First-principles data

We ran r2SCAN on an In atom (bonded to 6 O; 3.89 Å from the defect) at an O vacancy holding two H (charge 0; as two H on metals; the missing O was bonded to 4 In and 1 Zn; nearest metals Zn at 1.7 Å, In at 2.4 Å, In at 2.6 Å, In at 2.7 Å and In at 2.7 Å) in a-In-Zn-O (cation ratio In:Zn = 5:1) (remark: not checked against measurements; a learned potential made the glass; with the core hole its sign may differ) and found that its initial-state In 1s binding-energy shift (relative to its element's mean in the defect-free film) is 0.14 eV and its initial-state In 1s binding-energy shift (relative to the same atom without the defect) is 0.01 eV.